{"compound": "hexagonal Ru", "space_group": "P6₃/mmc", "system": "under uniaxial compression along [21̄1̄0], all other stress components relaxed", "method": "r2SCAN meta-GGA", "(V − V0)/V0 at 12% strain in compression [%]": -5.8}
{"compound": "cubic Cu", "space_group": "Fm3̄m", "system": "under equibiaxial tensile strain in the (111) plane, relaxed along the normal", "method": "r2SCAN meta-GGA", "volumetric strain under a biaxial strain of 0.8% [%]": 1.0, "volumetric strain under a biaxial strain of 2% [%]": 2.6, "volumetric strain under a biaxial strain of 4% [%]": 5.0, "volumetric strain under a biaxial strain of 6% [%]": 7.4, "volumetric strain under a biaxial strain of 8% [%]": 9.6, "volumetric strain under a biaxial strain of 10% [%]": 11.8}
{"compound": "TiN", "space_group": "Fm-3m", "system": "in compression along [111], other stresses relaxed", "method": "r2SCAN meta-GGA", "(V − V0)/V0 at 12% strain in compression [%]": -5.5, "(V − V0)/V0 at 14% strain in compression [%]": -6.2, "(V − V0)/V0 at 16% strain in compression [%]": -6.8, "(V − V0)/V0 at 18% strain in compression [%]": -7.3, "(V − V0)/V0 at 19.3% strain in compression [%]": -7.4, "(V − V0)/V0 at 20% strain in compression [%]": -7.5}
{"compound": "GaAs", "space_group": "F4̄3m", "system": "ordered alloy formed by replacing 1 out of every 8 As atoms with Si, electrically neutral F4̄3m cell of Ga₈As₇Si, tensile test along [111], fully relaxed apart from the imposed strain", "method": "r2SCAN meta-GGA", "dilatation at 15% applied strain in tension [%]": 10.6, "dilatation at 16.6% applied strain in tension [%]": 12.1, "dilatation at 17.5% applied strain in tension [%]": 13.0, "dilatation at 18.8% applied strain in tension [%]": 14.2, "dilatation at 20% applied strain in tension [%]": 15.5}
{"compound": "NiAl", "space_group": "Pm-3m", "system": "under a constant hydrostatic pressure of 8 GPa, in tension along [111], other stresses relaxed, stress and strain counted from the hydrostatic state", "method": "r2SCAN meta-GGA", "dilatation at 1% applied strain in tension [%]": 0.6, "dilatation at 2.5% applied strain in tension [%]": 1.4, "dilatation at 5% applied strain in tension [%]": 2.9, "dilatation at 7.5% applied strain in tension [%]": 4.3, "dilatation at 10% applied strain in tension [%]": 5.5, "dilatation at 12.5% applied strain in tension [%]": 6.8}
{"compound": "Mo", "space_group": "Im-3m", "system": "under a constant hydrostatic tension of 2 GPa, in tension along [100], other stresses relaxed, stress and strain counted from the hydrostatic state", "method": "r2SCAN meta-GGA", "dilatation at 1% applied strain in tension [%]": 0.5, "dilatation at 2.5% applied strain in tension [%]": 1.3, "dilatation at 5% applied strain in tension [%]": 2.6, "dilatation at 7.5% applied strain in tension [%]": 3.8, "dilatation at 10% applied strain in tension [%]": 4.8, "dilatation at 12.5% applied strain in tension [%]": 5.5}
{"compound": "Ge", "space_group": "Fd3̄m", "system": "ordered alloy formed by replacing 1 out of every 16 Ge atoms with B, electrically neutral F4̄3m cell of Ge₁₅B, tensile test along [111], fully relaxed apart from the imposed strain", "method": "r2SCAN meta-GGA", "dilatation at 14.4% applied strain in tension [%]": 10.9, "dilatation at 15% applied strain in tension [%]": 11.3, "dilatation at 15.6% applied strain in tension [%]": 11.9, "dilatation at 16.2% applied strain in tension [%]": 12.7, "dilatation at 17.5% applied strain in tension [%]": 13.7}
{"compound": "cubic CoSi₂", "space_group": "Fm3̄m", "system": "C1 fluorite lattice, fully relaxed shear along [100] on the (001) plane", "method": "r2SCAN meta-GGA", "remark": "past the first instability in r2SCAN", "shear-induced dilatation at 28% shear strain [%]": -0.6, "shear-induced dilatation at 29.1% shear strain [%]": -0.6, "shear-induced dilatation at 30.3% shear strain [%]": -0.7, "shear-induced dilatation at 31.5% shear strain [%]": -0.7}
{"compound": "trigonal SiO₂", "space_group": "P3₁21", "system": "α-quartz structure, uniaxial tension along [21̄1̄3], all other stress components relaxed", "method": "r2SCAN meta-GGA", "remark": "the indices depend on the axes' setting, which may be turned 180° about c from the usual one", "dilatation at 17.5% applied strain in tension [%]": 8.7, "dilatation at 20% applied strain in tension [%]": 9.1, "dilatation at 22.5% applied strain in tension [%]": 9.6, "dilatation at 25% applied strain in tension [%]": 10.0, "dilatation at 27.5% applied strain in tension [%]": 10.4, "dilatation at 30% applied strain in tension [%]": 10.4}
{"compound": "cubic C", "space_group": "Fd3̄m", "system": "pure shear stress on the (111) plane in the [112̄] direction", "method": "r2SCAN meta-GGA", "shear-induced dilatation at 1.4% shear strain [%]": 0.0, "shear-induced dilatation at 3.5% shear strain [%]": 0.0, "shear-induced dilatation at 7% shear strain [%]": 0.1, "shear-induced dilatation at 10.5% shear strain [%]": 0.3, "shear-induced dilatation at 14% shear strain [%]": 0.5, "shear-induced dilatation at 17.5% shear strain [%]": 0.7}
{"compound": "Si", "space_group": "Fd-3m", "system": "ordered alloy with B on 1 of 16 Si sites, neutral Si15B cell of symmetry F-43m, in shear on (111) along [11-2], other stresses relaxed", "method": "r2SCAN meta-GGA", "shear-induced dilatation at 21% shear strain [%]": -1.2, "shear-induced dilatation at 24.5% shear strain [%]": -1.8, "shear-induced dilatation at 28% shear strain [%]": -2.6, "shear-induced dilatation at 31.5% shear strain [%]": -3.4, "shear-induced dilatation at 35% shear strain [%]": -4.2, "shear-induced dilatation at 38.5% shear strain [%]": -5.2}
{"compound": "AlN", "space_group": "P63mc", "system": "wurtzite structure, in shear on (11-20) along [0001], other stresses relaxed", "method": "r2SCAN meta-GGA", "remark": "past the first instability in r2SCAN", "shear-induced dilatation at 28% shear strain [%]": -1.7, "shear-induced dilatation at 31.5% shear strain [%]": -2.9, "shear-induced dilatation at 35% shear strain [%]": -11.5}